| Formula | Symmetry | Theory | Pressure coefficient dω/dp of the highest optical phonon [cm-1/GPa] | Grüneisen constant of the highest-frequency vibration | Lowest mode Grüneisen constant from 50 cm-1 upwards | Volumetric elastic modulus [GPa] |
|---|---|---|---|---|---|---|
| BaSb3 (barium antimonide) | C2/m, #12 | r2SCAN+rVV10 | 3.4 | 0.70 | -0.2 | 33 |